an O vacancy with added S near the interface of amorphous HfO2 on amorphous In2O3, 0.0 Å into the amorphous HfO2 from interface 1
functional: HSE06
remark: one site in one model; one charge is only metastable; the glass itself may hold the carrier; the defect moves or rebonds away from this site; includes a wider rearrangement of the stack; an unsure charge correction; its depth differs with its charge; this method missed its lab check
thermodynamic charge-state transition energy (+6/+5) measured from the valence band top of amorphous In2O3: 2.86 eV